Computed values

a-InGaZnO4 at a low density of 4.75 g/cm³, O atom (bonded to 1 In and 2 Ga; 2.60 Å from the defect) at an O vacancy holding one H (charge +1; as H on metal; the missing O was bonded to 1 In and 2 Ga; nearest metals In at 2.0 Å, Ga at 2.7 Å, Ga at 2.9 Å, Zn at 3.2 Å and Zn at 3.3 Å) by HSE06 on r²SCAN geometries (remark: such values missed their lab check; a learned potential made the glass; includes a lasting rearrangement of the glass) => C_Q (e²qQ/h) of ¹⁷O 5.76 MHz